## GdFe4B in P6/mmm, No. 191
r²SCAN results
ε2 at 3 eV excluding the intraband (Drude) term: 15
ε2 at 5 eV excluding the intraband (Drude) term: 6.8

## YCuSi in P-6m2
r²SCAN results
ε2 at 3 eV excluding the intraband (Drude) term: 3.9
ε2 at 5 eV excluding the intraband (Drude) term: 10

## ThPtAl4Ge2 in R-3m, No. 166
r²SCAN results
ε2 at 0.5 eV excluding the intraband (Drude) term: 12
ε2 at 0.75 eV excluding the intraband (Drude) term: 21
ε2 at 1 eV excluding the intraband (Drude) term: 22
ε2 at 1.25 eV excluding the intraband (Drude) term: 20
ε2 at 1.5 eV excluding the intraband (Drude) term: 19
ε2 at 2 eV excluding the intraband (Drude) term: 25

## YInSi in Cmcm, No. 63
r²SCAN results
ε2 at 3 eV excluding the intraband (Drude) term: 14
ε2 at 5 eV excluding the intraband (Drude) term: 7.3

## Zr3NiIrPtAl3 in P-6, No. 174
r²SCAN results
ε2 at 0.5 eV excluding the intraband (Drude) term: 22
ε2 at 0.75 eV excluding the intraband (Drude) term: 16
ε2 at 1 eV excluding the intraband (Drude) term: 39
ε2 at 1.25 eV excluding the intraband (Drude) term: 37
ε2 at 1.5 eV excluding the intraband (Drude) term: 34
ε2 at 2 eV excluding the intraband (Drude) term: 25

## Ir2HfIn in I4/mmm
r²SCAN results
ε2 at 3 eV excluding the intraband (Drude) term: 17
ε2 at 5 eV excluding the intraband (Drude) term: 15

## La3Mg2Zn7 in R-3m, No. 166
r²SCAN results
ε2 at 3 eV excluding the intraband (Drude) term: 9.5
ε2 at 5 eV excluding the intraband (Drude) term: 6.3

## Fe5NiSi2 in P-4m2, No. 115
r²SCAN results
ε2 at 3 eV excluding the intraband (Drude) term: 12
ε2 at 5 eV excluding the intraband (Drude) term: 7.3

## La2NiPdGe4 in Amm2, No. 38
r²SCAN results
ε2 at 0.5 eV excluding the intraband (Drude) term: 44
ε2 at 0.75 eV excluding the intraband (Drude) term: 32
ε2 at 1 eV excluding the intraband (Drude) term: 22
ε2 at 1.25 eV excluding the intraband (Drude) term: 19
ε2 at 1.5 eV excluding the intraband (Drude) term: 19
ε2 at 2 eV excluding the intraband (Drude) term: 15

## PaVCo2H6 in R-3m
r²SCAN results
ε2 at 3 eV excluding the intraband (Drude) term: 15
ε2 at 5 eV excluding the intraband (Drude) term: 7.3

## Y3IrB7 in Cmcm, No. 63
r²SCAN results
ε2 at 0.5 eV excluding the intraband (Drude) term: 27
ε2 at 0.75 eV excluding the intraband (Drude) term: 29
ε2 at 1 eV excluding the intraband (Drude) term: 23
ε2 at 1.25 eV excluding the intraband (Drude) term: 17
ε2 at 1.5 eV excluding the intraband (Drude) term: 17
ε2 at 2 eV excluding the intraband (Drude) term: 14

## LiLaMg2Ge2 in P-3m1, No. 164
r²SCAN results
ε2 at 3 eV excluding the intraband (Drude) term: 16
ε2 at 5 eV excluding the intraband (Drude) term: 10

## Sc6RhPd5 in Cmmm
r²SCAN results
ε2 at 3 eV excluding the intraband (Drude) term: 4.7
ε2 at 5 eV excluding the intraband (Drude) term: 14

## LaNiRhGaSn in P4/nmm
r²SCAN results
ε2 at 3 eV excluding the intraband (Drude) term: 9.5
ε2 at 5 eV excluding the intraband (Drude) term: 7.2

## Ba2NiCuP2 in P-6m2
r²SCAN results
ε2 at 0.5 eV excluding the intraband (Drude) term: 17
ε2 at 0.75 eV excluding the intraband (Drude) term: 29
ε2 at 1 eV excluding the intraband (Drude) term: 4.7
ε2 at 1.25 eV excluding the intraband (Drude) term: 5.4
ε2 at 1.5 eV excluding the intraband (Drude) term: 8.2
ε2 at 2 eV excluding the intraband (Drude) term: 8.1

## Pd3AgHg2 in Cmmm, No. 65
r²SCAN results
ε2 at 0.5 eV excluding the intraband (Drude) term: 43
ε2 at 0.75 eV excluding the intraband (Drude) term: 20
ε2 at 1 eV excluding the intraband (Drude) term: 13
ε2 at 1.25 eV excluding the intraband (Drude) term: 18
ε2 at 1.5 eV excluding the intraband (Drude) term: 18
ε2 at 2 eV excluding the intraband (Drude) term: 14

## MgZr2Pd2Zn2 in C2/m
r²SCAN results
ε2 at 0.5 eV excluding the intraband (Drude) term: 54
ε2 at 0.75 eV excluding the intraband (Drude) term: 45
ε2 at 1 eV excluding the intraband (Drude) term: 43
ε2 at 1.25 eV excluding the intraband (Drude) term: 31
ε2 at 1.5 eV excluding the intraband (Drude) term: 26
ε2 at 2 eV excluding the intraband (Drude) term: 19

## YTiIr in P4/nmm, No. 129
r²SCAN results
ε2 at 3 eV excluding the intraband (Drude) term: 15
ε2 at 5 eV excluding the intraband (Drude) term: 12

## Mn2Fe3Ge in I41/amd, No. 141
r²SCAN results
ε2 at 3 eV excluding the intraband (Drude) term: 16
ε2 at 5 eV excluding the intraband (Drude) term: 8.2

## CrCuAl2 in P4/mmm, No. 123
r²SCAN results
ε2 at 0.5 eV excluding the intraband (Drude) term: 26
ε2 at 0.75 eV excluding the intraband (Drude) term: 36
ε2 at 1 eV excluding the intraband (Drude) term: 31
ε2 at 1.25 eV excluding the intraband (Drude) term: 27
ε2 at 1.5 eV excluding the intraband (Drude) term: 27
ε2 at 2 eV excluding the intraband (Drude) term: 26

## Zr6Co23 in Fm-3m, No. 225
r²SCAN results
ε2 at 0.5 eV excluding the intraband (Drude) term: 108
ε2 at 0.75 eV excluding the intraband (Drude) term: 62
ε2 at 1 eV excluding the intraband (Drude) term: 64
ε2 at 1.25 eV excluding the intraband (Drude) term: 51
ε2 at 1.5 eV excluding the intraband (Drude) term: 34
ε2 at 2 eV excluding the intraband (Drude) term: 26

## Sr2Rh3Ir2B4 in Fmmm
r²SCAN results
ε2 at 0.5 eV excluding the intraband (Drude) term: 26
ε2 at 0.75 eV excluding the intraband (Drude) term: 19
ε2 at 1 eV excluding the intraband (Drude) term: 16
ε2 at 1.25 eV excluding the intraband (Drude) term: 20
ε2 at 1.5 eV excluding the intraband (Drude) term: 16
ε2 at 2 eV excluding the intraband (Drude) term: 19

## Pd8SiAs2 in C2/m, No. 12
r²SCAN results
ε2 at 3 eV excluding the intraband (Drude) term: 11
ε2 at 5 eV excluding the intraband (Drude) term: 7.2

## MoSi2-type FeAl2
r²SCAN results
ε2 at 0.5 eV excluding the intraband (Drude) term: 0.00
ε2 at 0.75 eV excluding the intraband (Drude) term: 1.2
ε2 at 1 eV excluding the intraband (Drude) term: 6.1
ε2 at 1.25 eV excluding the intraband (Drude) term: 14
ε2 at 1.5 eV excluding the intraband (Drude) term: 14
ε2 at 2 eV excluding the intraband (Drude) term: 23